Simulation summary

compound & space group & theory & average volume per atom [Å³ per atom] \\
\hline
IrCoSi2 & P21 & DFT-PBE & 12.3 \\
Cd6S4TeSe & R3 & Stillinger-Weber (force field) & 26.7 \\